First-principles data

Nb4BBi2 [I4/m, No. 87]; r²SCAN (remark: metallic, and in good metals electrons carry most of the heat); bulk over shear modulus 1.61; longitudinal sound speed 4.53 km/s; transverse sound speed 2.65 km/s; mean sound speed 2.93 km/s; Debye temperature 327 K; minimum lattice thermal conductivity 0.76 W/(m K)
YPtGa2Al4 [P4/mmm]; r²SCAN; electrons per atom (filled shells, Ga 4p) 2.5; band centre from the Fermi level (filled shells, Ga 4p) -3.47 eV; electrons per atom (filled shells, Al 3p) 2.1; band centre from the Fermi level (filled shells, Al 3p) -4.21 eV
Sc3Re2Si4 [C2/c, No. 15]; r²SCAN; volume 16.2 Å³/atom
TiS3 [Cmcm, No. 63]; r²SCAN+rVV10; mean Bader basin volume (Ti) 8.8 Å³; mean Bader basin volume (S) 22.2 Å³
Mn5Ti3O16 [Cm, No. 8]; r²SCAN+U; elastic constant (C44) 67.9 GPa; elastic constant (C55) 73.9 GPa; elastic constant (C66) 96.0 GPa; elastic constant (C15) 2.9 GPa; elastic constant (C25) -1.9 GPa; elastic constant (C35) 1.0 GPa
AgCu2GeS4 [I-42m, No. 121]; r²SCAN; reflectance (450 nm) 20 %; reflectance (550 nm) 21 %; reflectance (633 nm) 14 %; reflectance (650 nm) 13 %
CaBe2Ge2 [P4/nmm, No. 129]; r²SCAN; mean Bader charge (Ca) 1.38 e; mean Bader charge (Be) 1.39 e; mean Bader charge (Ge) -2.08 e
Ni4AmO8 [C2/m, No. 12]; r²SCAN+U; sizes of spin moments (with spin-orbit coupling, Am) 4.63 μB; net spin moment (with spin-orbit coupling) 8.86 μB per formula unit
SrHfS3 [R-3, No. 148]; r²SCAN+rVV10; quadrupole coupling size (Hf) 615 MHz; highest NQR line (Hf) 132 MHz; field gradient Vzz (S) 0.71 ×10²¹ V/m²; field gradient's asymmetry (S) 0.51; quadrupole coupling size (S) 1.20 MHz; highest NQR line (S) 0.625 MHz
TiBiSb [Fmmm, No. 69]; r²SCAN; theoretical band gap with spin-orbit coupling 0.00 eV
Sr2Ca2Co3FeO12 [Pm, No. 6]; r²SCAN+U; net moment 0.65 μB/atom
AgF [P6_3/mmc, No. 194]; HSE; theoretical band gap 1.70 eV; vs measured: AgF (rocksalt, Fm-3m): band gap 2.8 eV (indirect)